With optB86b-vdW, we obtain for 1L MgCl2 on 1L GaS in parallel orientation with AbbA BcA registry (stacking listed bottom to top, anions in uppercase, layers strained to a common in-plane lattice constant) (remark: not checked against measurements) an interlayer spacing between the facing atomic planes of 3.146 Å, an electrostatic potential step (vacuum above minus below) of 107.9 mV, an interlayer shear mode of rigid layers of 17.9 cm-1 and an interlayer breathing mode of rigid layers of 38.0 cm-1.
With PBEsol on HSE06 geometries, we obtain for C on N's site next to interstitial H in h-BN (space group P63/mmc) (at the measured lattice, charge -1, spin 1/2, about C3v symmetry, nucleus: B with 2 N at 1.45 Å and 1 C at 1.51 Å, 2.16 Å from the atom with the most spin, mean of 3 alike) (remark: this charge is never the stable one) an isotropic ¹¹B hyperfine coupling a of 4.79 MHz, an axial ¹¹B hyperfine coupling b (A∥ = a + 2b) of 4.90 MHz, a quadrupole coupling eQVzz/h of ¹¹B of 3.74 MHz and a net spin on the atom (in its Voronoi cell) of 0.067 electrons.
With ωB97X-D3(BJ), we obtain for the homogeneous gas reaction in which Co(CO)3 oxidatively adds CH4 to afford CoH(CH3)(CO)3 (remark: a species has a lower, rearranged form) a reaction entropy at 298 K and 1 bar of -122.4 J/(mol K) and a zero-point contribution to the reaction enthalpy of -0.1 kJ/mol.
With r2SCAN+rVV10 on rescaled rev-vdW-DF2 geometries, we obtain for hydrogen interstitial in the subsurface region of NiAl(100) (Al-terminated) (most stable subsurface site within 2.15 Å of the surface, 1.5 H per nm²) (remark: the same calculation in rev-vdW-DF2 missed its lab check on pure metals) an energy relative to H on the surface of 1.40 eV.
Calculations on a C atom (in a molecule with no bond to the surface; bonded to H, 2 C and Ru; one of 5 alike) of intact adsorbed RuCpEt(CO)2 on (101) surface of α-cristobalite SiO2 with a single-silanol density of 4.9 nm⁻² (adsorbed at an areal density of 0.61/nm²) with r2SCAN+rVV10 yield a bond length C-H of 1.08 Å, a shortest bond length C-C of 1.42 Å, a longest bond length C-C of 1.43 Å, a bond length C-Ru of 2.27 Å and a height above the adsorbate-free surface's top heavy atom of 3.0 Å.
Calculations on bismuth on a lattice site complexed with selenium on a lattice site (Bi_Si–Se_Si) in c-Si (charge 0, spin 1/2, about C3v symmetry, nucleus: Se with 3 Si at 2.42 to 2.44 Å and 1 Bi at 3.16 Å, part of the defect, 2.42 Å from the atom with the most spin) with r2SCAN on HSE06 geometries (remark: probably depends on the cell's size) yield a net spin on the atom (in its Voronoi cell) of 0.026 electrons.
Calculations on the cleavage of adsorbed SiH2I2 to adsorbed SiH2I plus adsorbed I on Ni/Si-terminated NiSi(111) precovered to 1.9 dmap per nm² (1.54 nm² cell, dmap: 1-dimethylamino-2-propoxide) with optB88-vdW//rev-vdW-DF2 (remark: not checked against measurements; the layer has a lower arrangement that the search missed) yield a reaction energy (each species adsorbed separately) of -1.55 eV.
With rev-vdW-DF2, we obtain for an ordered monolayer of the carboxylic acid C12H22O2 (R-COOH → RCOO* + ½ H2, R = undec-10-enyl) on bare Ru(0001) (4.54 molecules per nm², 2 per cell) (remark: this kind of calculation missed its lab check) a monolayer thickness (from the uncoated surface's top atom to the molecules', not counting H) of 13.6 Å.
Calculations on wurtzite Al0.75Sc0.25N doped with Hf (6.25% of cation sites), charge-compensated by cation vacancies (2.08% of cation sites) ((0001) film, equibiaxial strain +2%, one SQS realization (Al32Sc12Hf3N48), lowest unconstrained path found for polarization switching in 48 f.u.) with r2SCAN+rVV10 (remark: not checked against measurements) yield a switching barrier of 37.6 meV per formula unit.
Calculations on a slab model of the monoclinic ZrO2 (001) surface (P21/c, free-standing, 6 cation layers) (3 H2O adsorbed on each surface per 27 Å² cell) with HSE06 on r2SCAN+rVV10 geometries (remark: not checked against measurements; sensitive to the arrangement of H; the k-mesh can miss a band edge) yield an electron affinity (from the bulk band edge, mean of both faces) of 1.58 eV.
Calculations on Al on Ti's site in anatase TiO2 (space group I41/amd) (net spin 1 μB at charge 0 and 0 μB at charge -1) with r²SCAN (remark: the same atoms are lower as another defect; the host also self-traps holes; such energies were too low in their lab check) yield a vertical photoionization energy (hole release from charge 0) of 1.28 eV.
Calculations on a surface Ge atom (bonded to 3 Ge, and to C of the adsorbate; 0.4 Å below the adsorbate-free surface's top heavy atom) beside the adsorbed product of the step AlMe3 → AlMe2* + Me* on bare Ge(100), with buckled dimers (p(2×2)) (coverage 0.78 per nm²) with r2SCAN+rVV10 (remark: the product may have lower forms) yield a shortest bond length Ge-Ge of 2.46 Å, a longest bond length Ge-Ge of 2.52 Å and a bond length Ge-C (to the adsorbate) of 1.97 Å.
Calculations on acid hydrolysis of the Si–N bond in the silicon nitride cluster model Si(NHSiH3)(OH)2-NHSiH3 by H3O⁺ in aqueous solution (3 extra explicit H2O, [etchant] = 1 M, associative pathway) with ωB97M-V/SMD//B3LYP-D4 (remark: this method missed its lab check) yield an electronic energy of the fourth intermediate relative to the separated reactants (adduct) of -93.5 kJ/mol.
Calculations on V_In near the HfO2/In-terminated InAs(001) interface (3.5 Å into the InAs from interface 2, the lower cation-terminated (001) face of InAs against HfO2, at a site bonded to 4 As) with r²SCAN (remark: one site in one model; one charge is only metastable; the defect moves or rebonds away from this site; the same calculation in HSE06 missed its lab check) yield a transition level above valence band of InAs (+1/0) of 0.76 eV.
Calculations on O on S's site next to W on Mo's site in 2H-MoS2 (space group P63/mmc) (2H polytype, at the measured lattice, charge 0) with r²SCAN (remark: such values missed their lab check, which had only other elements) yield an initial-state S 2p binding-energy shift from the perfect crystal (one atom 2.4 Å from the defect's centre) of -0.02 eV, an initial-state Mo 3d binding-energy shift from the perfect crystal (mean over 2 atoms 2.4 Å from the defect's centre) of 0.23 eV, an initial-state S 2p binding-energy shift from the perfect crystal (mean over 2 atoms 2.6 Å from the defect's centre) of -0.01 eV, an initial-state S 2p binding-energy shift from the perfect crystal (mean over 2 atoms 3.2 Å from the defect's centre) of 0.05 eV, an initial-state Mo 3d binding-energy shift from the perfect crystal (mean over 2 atoms 3.3 Å from the defect's centre) of 0.00 eV and an initial-state S 2p binding-energy shift from the perfect crystal (mean over 2 atoms 3.4 Å from the defect's centre) of -0.03 eV.
Calculations on the etch step (*N)SiF3 + FNO(g) → *N(NO) + SiF4(g) (FNO breaking the last Si-N back bond; once the site has reacted with 2 HF) on β-Si3N4(0001) (NH2: 6.0 nm⁻², NH: 6.0 nm⁻²) (computational cell spanning 1.50 nm² in the surface plane) with transition-state theory on rev-vdW-DF2//r2SCAN+rVV10 (remark: r2SCAN+rVV10 missed its lab check on barriers; a lower path may exist) yield a log10 of the rate of crossing the barrier in s⁻¹ (from the gas at 1 Torr, per free site, 25 °C) of 0.4, a log10 of the rate of crossing the barrier in s⁻¹ (from the gas at 1 Torr, per free site, 250 °C) of 0.4, a log10 of the rate of crossing the barrier in s⁻¹ (from the gas at 1 Torr, per free site, 600 °C) of 0.6, a log10 of the rate constant of crossing the barrier in s⁻¹ (from the adsorbed state, 25 °C) of 2.7, a log10 of the rate constant of crossing the barrier in s⁻¹ (from the adsorbed state, 250 °C) of 6.5 and a log10 of the rate constant of crossing the barrier in s⁻¹ (from the adsorbed state, 600 °C) of 8.5.